Calculated properties

[PET-OMat-S (machine-learned potential)] RuCrTa2 [Fm-3m], neutral ruthenium on the tantalum site (Ru_Ta), 32-atom cell, μi = μi(pure element): formation energy = 1.47 eV
[r2SCAN+SOC] TiS [P63/mmc], Sn substituting for Ti, 1 in 18: density of states within about 0.4 eV of the Fermi level = 0.663 states/eV per atom
[LDA] SnBa2Te3 [P-3m1], neutral missing tin atom (v_Sn), supercell of 24 atoms (remark: doubtful: the moment doesn't fit the electron count, so bands are partly filled on this k-mesh): net spin moment of the cell = 1.484 μB, largest spin moment on one atom = 0.148 μB
[HSE12s] Bi4PdRh [P4/mmm], (101) facet, 15.4 Å slab: density of states within about 0.2 eV of the Fermi level = 0.486 states/eV per atom
[PBEsol] Cu8Ge [I4/mmm], copper-site palladium (Pd_Cu) (next to 10 Cu and 2 Ge), substituted fraction x = 1/24: density of states within about 0.4 eV of the Fermi level = 0.330 states/eV per atom
[LDA (VWN)] GaFe6Ge [Fm-3m]: net magnetic moment = 1.66 μB per atom
[WC] AlCu2Sc3 [P4/mmm], (101) facet, 12.3 Å slab: density of states within about 0.2 eV of the Fermi level = 0.886 states/eV per atom
[r2SCAN] Ni2Pd6FeMn7 [C2] (remark: not the ground state; doubtful: it relaxed to a cell whose proportions differ from the given one's by over 8%): net magnetic moment = 2.27 μB per atom